Compound & Space group & Case & Method & Remark & Result \\
\hline
TaNiGe2Si2 & C2 & at 5 GPa & DFT-r2SCAN & - & cell volume per atom 14.3 Å³/atom \\
half-Heusler ScNiBi & F-43m & under biaxial strain of -2.4% in the (001) plane & DFT-PBE & - & crystal density 8.790 g/cm^3; mean nearest-neighbour distance 2.678 Å; shortest Bi–neighbor distance in the first coordination shell 2.678 Å; d$_{max}$ from Bi to its first coordination shell 2.678 Å; strain perpendicular to the (001) plane 1.567 % \\
ordered Sn$_{0.2}$Si$_{0.3}$Ge$_{0.5}$ & I-4m2 & under biaxial strain of -1.2% in the (001) plane & rSCAN & - & cell volume per atom 23.8 Å³/atom \\
H1 Lu1 O2 & Pmn2$_{1}$ & - & r2SCAN+D4+SOC & - & Θ$_{D}$ (elastic) 435.8 K \\
TaVC2 & P3m1 & on the lattice of TaSiC2 & DFT-PBEsol & - & mean nearest-neighbour distance 1.971 Å; mean V-site bond distance (CN = 4) 1.949 Å \\
Cu1 In1 Li4 Sn2 & R-3m & - & PET-MAD-S 1.6 (machine-learned potential) & - & formation energy per atom -0.25 eV/atom \\
VTe2 & - & sheet & DFT-PBEsol & without LO-TO splitting & highest Γ-point phonon frequency 300 cm-1 \\
Co5Pd & R32 & -1% uniaxial strain along [1-100] & BLYP & - & mean density of states in a window of roughly ±0.2 eV centred on E$_{F}$ 0.882 states/eV per atom; spin polarisation in the vicinity of the Fermi level -68.70 %; largest local spin magnetic moment μ$_{spin}$ 1.667 Bohr magnetons \\